Calculations on additional Br atom adsorbed on the Al-terminated (110) surface of Al<sub>3</sub>Ti carrying 8.6 preadsorbed Br per nm² (cell cross-section 1.4 nm^2) with rev-vdW-DF2 (remark: the surface itself rearranges; the layer rearranges into a lower form than its reference; an adsorbed state may be short-lived; the layer has a lower arrangement that the search missed; may include a further rebuilding of the surface) yield a shortest adsorbate-to-substrate Br–Al bond distance of 2.47 Å.